Calculated properties

[r2SCAN+rVV10] orthorhombic PbHgSe2 [#38]: density = 8.929 g/cm³, mean distance to the nearest neighbour = 2.844 Å, lattice constant a = 4.318 Å, lattice constant b = 4.051 Å, lattice constant c = 12.03 Å, mean distance from the Hg site to its 5 nearest neighbours = 2.923 Å
[HSE06 hybrid DFT] triclinic Mg2Cd4Se5S [#1]: density = 4.663 g/cm³, mean distance to the nearest neighbour = 2.565 Å, lattice constant a = 7.379 Å, lattice constant b = 7.393 Å, lattice constant c = 7.396 Å, mean distance from the Cd site to its 4 nearest neighbours = 2.637 Å